Calculated properties

We ran PET-OMAD-S (machine-learned potential) on Sc2Se3 (Fddd) (-1% biaxial strain in the (001) plane) and found that its cell volume per atom is 22.9 Å³ per atom.